Simulation summary

* AgBI4 (space group P-42c): r2SCAN+rVV10 ΔHf -0.1 eV/atom
* L21 Fe2MnSi: r2SCAN maximum local magnetic moment 2.76 Bohr magnetons, magnetic polarization J 0.00 T, spin polarization ratio at the Fermi energy (absolute value) 0.0 %, FM stabilisation energy against the most favourable competing order -50 meV per magnetic atom; vs experiment: saturation moment per atom 0.44 μB (L21, spontaneous magnetisation at 4.2 or 5 K)
* Gd2H4Y (space group #164): r2SCAN theoretical density 6.17 g cm⁻³, cohesive energy (E_coh) 3.70 eV/atom, density of states at the Fermi level 0.256 per eV per atom
* AsCaNZr (space group #166): r2SCAN volume 18 Å³/atom
* Ti6BiSb (space group P-4m2): PBE bulk modulus B 112 GPa
* Cr4Mn3As3 (space group I4/mmm): PBE volume 14 Å³/atom
* Cs2F6RbY (space group #14): HSE06 theoretical Eg (direct) 8.59 eV
* Cl6CrCs2V (space group #12): r2SCAN+U (remark: the magnetic order is undecided) maximum local magnetic moment 3.43 Bohr magnetons, magnetic polarization J 0.04 T, FM stabilisation energy against the most favourable competing order -69 meV per magnetic atom
* Rb5Sb2Sc3Se10 (space group #12): r2SCAN+rVV10 ΔHf -1.4 eV/atom
* Bi3Lu4 (space group #220): r2SCAN maximum local magnetic moment 0.34 Bohr magnetons, magnetic polarization J 0.17 T, spin polarization ratio at the Fermi energy (absolute value) 11 %, FM stabilisation energy against the most favourable competing order 27 meV per magnetic atom
* InLi3O3 (space group #163): HSE06 theoretical Eg (direct) 4.77 eV
* ClGaO (space group #29): r2SCAN+rVV10 volume 20 Å³/atom
* Cl6FeNi2 (space group #162): PBE ΔHf -0.7 eV/atom
* O4SiV2 (space group #227): PBE+U magnetic moment per atom 0.0 μB per atom
* F2OTe (space group #4): HSE06 theoretical Eg (direct) 5.70 eV
* DyFSe (space group #129): HSE06 (remark: 4f levels left out) theoretical band gap 1.8 eV